Calculated properties

Calculations on Rh substituting for Ga (Rh_Ga) in GaN (charge +1, spin 1/2, about C1 symmetry, nucleus: Ga with 4 N at 1.93 to 1.99 Å, 3.24 Å from the atom with the most spin) with hybrid DFT (HSE06) yield a CQ(⁶⁹Ga) of 14.3 MHz, an asymmetry parameter η of 0.17, an atomic spin population (Voronoi partitioning) of 0.005 electrons, a l = 0 projected spin population in the atom's PAW sphere of 0.002 electrons, a PAW-sphere p spin population of the atom of 0.002 electrons and a d-projected spin magnetization within the atom's PAW sphere of 0.001 electrons.
Calculations on Br substituting for O (Br_O) in monoclinic Ga2O3 (charge +2, spin 1/2, on the O site with 3 Ga at a mean 1.91 Å, about C1 symmetry, nucleus: Ga with 5 O at 1.90 to 2.05 Å and 1 Br at 2.64 Å, 4.91 Å from the atom with the most spin) with r2SCAN on HSE06 geometries (remark: this charge is never the stable one) yield a CQ(⁶⁹Ga) of 16.0 MHz and an atomic spin population (Voronoi partitioning) of 0.012 electrons.